DFT results

[r2SCAN meta-GGA] CoGa7Si8O28 (P1): modulus of elasticity in shear = 70 GPa, tensile modulus = 177 GPa
[r2SCAN meta-GGA] WVTa (P4/nmm): modulus of elasticity in shear = 50 GPa, tensile modulus = 139 GPa
[r²SCAN+U+rVV10] Mo3Ca2O8 (P-1): modulus of elasticity in shear = 48 GPa, tensile modulus = 129 GPa
[r2SCAN meta-GGA] chalcopyrite copper aluminum diselenide: modulus of elasticity in shear = 32 GPa, tensile modulus = 83 GPa
[r2SCAN meta-GGA] SnAu2Lu2 (P4/mbm): modulus of elasticity in shear = 43 GPa, tensile modulus = 114 GPa
[r2SCAN meta-GGA] Y3Ru (Pnma): modulus of elasticity in shear = 28 GPa, tensile modulus = 74 GPa
[r2SCAN meta-GGA] GaLa3Te2 (Fddd): modulus of elasticity in shear = 28 GPa, tensile modulus = 71 GPa
[r²SCAN+rVV10] WSb7Te16F48 (P1): modulus of elasticity in shear = 7 GPa, tensile modulus = 18 GPa
[r2SCAN meta-GGA] Ga2Fe5Si (C2/m): modulus of elasticity in shear = 47 GPa, tensile modulus = 129 GPa
[r²SCAN+rVV10] vacancy-ordered double perovskite rubidium hexachlorotitanate: modulus of elasticity in shear = 10 GPa, tensile modulus = 26 GPa
[r²SCAN+rVV10] Sn2Hg3Ag4Se9 (P1): modulus of elasticity in shear = 11 GPa, tensile modulus = 30 GPa
[r2SCAN meta-GGA] Na4F3 (R-3m): modulus of elasticity in shear = 14 GPa, tensile modulus = 37 GPa
[r2SCAN meta-GGA] CuGeAsSe (R3m): modulus of elasticity in shear = 32 GPa, tensile modulus = 82 GPa
[r²SCAN+U] CoCaSi4O10 (P4/ncc): modulus of elasticity in shear = 36 GPa, tensile modulus = 97 GPa
[r²SCAN+rVV10] K2CdSnO4 (C2): modulus of elasticity in shear = 19 GPa, tensile modulus = 49 GPa
[r²SCAN+U] MoTaO5 (C2/c): modulus of elasticity in shear = 92 GPa, tensile modulus = 240 GPa
[r²SCAN+rVV10] RhZn7Hg24Se32 (I-42m): modulus of elasticity in shear = 15 GPa, tensile modulus = 42 GPa
[r2SCAN meta-GGA] Zr5Si2Sb2 (Cmce): modulus of elasticity in shear = 32 GPa, tensile modulus = 87 GPa
[r2SCAN meta-GGA] YSbO4 (P-1): modulus of elasticity in shear = 67 GPa, tensile modulus = 177 GPa
[r2SCAN meta-GGA] Pd5Sc4Sr (P4/mmm): modulus of elasticity in shear = 37 GPa, tensile modulus = 97 GPa
[r2SCAN meta-GGA] Co2Zr6N (P21/c): modulus of elasticity in shear = 53 GPa, tensile modulus = 139 GPa
[r2SCAN meta-GGA] fcc cobalt: modulus of elasticity in shear = 107 GPa, tensile modulus = 276 GPa [measured: Young's modulus 199.7 GPa (β (fcc), 298 K); Co (P63/mmc): shear modulus 76.532 GPa]
[r2SCAN meta-GGA] TiAgF6 (P-1): modulus of elasticity in shear = 14 GPa, tensile modulus = 35 GPa
[r²SCAN+U+rVV10] MnGe2I6 (P-31m): modulus of elasticity in shear = 10 GPa, tensile modulus = 26 GPa
[r2SCAN meta-GGA] K2MgTe2 (Ibam), no spin: modulus of elasticity in shear = 7.7 GPa, tensile modulus = 20.2 GPa
[r2SCAN meta-GGA] FeSi-type BeAu: modulus of elasticity in shear = 47 GPa, tensile modulus = 129 GPa
[r2SCAN meta-GGA] In3Pt2Ba (P6/mmm): modulus of elasticity in shear = 26 GPa, tensile modulus = 69 GPa
[r2SCAN meta-GGA] V5GeSi2 (I4/mcm): modulus of elasticity in shear = 127 GPa, tensile modulus = 313 GPa
[r2SCAN meta-GGA] Mn4NaN4 (I4/m): modulus of elasticity in shear = 52.1 GPa, tensile modulus = 135 GPa
[r2SCAN meta-GGA] Ca5Al2Si3O14 (P1): modulus of elasticity in shear = 37 GPa, tensile modulus = 94 GPa
[r²SCAN+rVV10] wolframite-type scandium niobate (P2/c): modulus of elasticity in shear = 69 GPa, tensile modulus = 184 GPa
[r²SCAN+rVV10] SnPtSc2 (P21/m): modulus of elasticity in shear = 51 GPa, tensile modulus = 131 GPa